Simulation summary

According to DFT-r2SCAN, Al on Si's site in TiSi2 [Cmcm] (the 4c Si site whose nearest neighbor is Si at 2.51 Å) (remark: not checked against measurements) has a formation energy relative to that of Al's most stable site (extreme Ti-rich limit, where a native defect costs no energy) of 0.00 eV, a formation energy relative to that of Al's most stable site (extreme Si-rich limit, where a native defect costs no energy) of 0.00 eV and a formation energy relative to that of Al's most stable site (chemical potentials midway between their two extremes) of 0.00 eV.
At the DFT-PBEsol level, Al on Si's site in VSi2 [P6222] (remark: not checked against measurements) shows a formation energy relative to that of Al's most stable site (extreme V-rich limit, where a native defect costs no energy) of 0.00 eV, a formation energy relative to that of Al's most stable site (extreme Si-rich limit, where a native defect costs no energy) of 1.63 eV and a formation energy relative to that of Al's most stable site (chemical potentials midway between their two extremes) of 0.00 eV.
At the RPBE level, Al_Zr in ZrSi2 [Cmcm] (remark: not checked against measurements) shows a formation energy relative to that of Al's most stable site (extreme Zr-rich limit, where a native defect costs no energy) of 4.23 eV, a formation energy relative to that of Al's most stable site (extreme Si-rich limit, where a native defect costs no energy) of 0.00 eV and a formation energy relative to that of Al's most stable site (chemical potentials midway between their two extremes) of 2.02 eV.
At the RPBE level, Al on Si's site in NiSi2 [Fm-3m] (remark: not checked against measurements; the real crystal may never be dilute in its defects) shows a formation energy relative to that of Al's most stable site (extreme Ni-rich limit, where a native defect costs no energy) of 0.00 eV, a formation energy relative to that of Al's most stable site (extreme Si-rich limit, where a native defect costs no energy) of 0.00 eV and a formation energy relative to that of Al's most stable site (chemical potentials midway between their two extremes) of 0.00 eV.
At the DFT-PBEsol level, interstitial Al in CoSi2 [Fm-3m] (remark: not checked against measurements) shows a formation energy relative to that of Al's most stable site (extreme Co-rich limit, where a native defect costs no energy) of 1.01 eV, a formation energy relative to that of Al's most stable site (extreme Si-rich limit, where a native defect costs no energy) of 0.58 eV and a formation energy relative to that of Al's most stable site (chemical potentials midway between their two extremes) of 0.80 eV.
According to RPBE, Al_Rh in RhSi [Pnma] (remark: not checked against measurements) has a formation energy relative to that of Al's most stable site (extreme Rh-rich limit, where a native defect costs no energy) of 4.51 eV, a formation energy relative to that of Al's most stable site (extreme Si-rich limit, where a native defect costs no energy) of 0.00 eV and a formation energy relative to that of Al's most stable site (chemical potentials midway between their two extremes) of 1.67 eV.
At the RPBE level, Al on Co's site in CoSi [P213] (remark: not checked against measurements; may not be converged with the cell's size) shows a formation energy relative to that of Al's most stable site (extreme Co-rich limit, where a native defect costs no energy) of 3.66 eV, a formation energy relative to that of Al's most stable site (extreme Si-rich limit, where a native defect costs no energy) of 0.21 eV and a formation energy relative to that of Al's most stable site (chemical potentials midway between their two extremes) of 1.94 eV.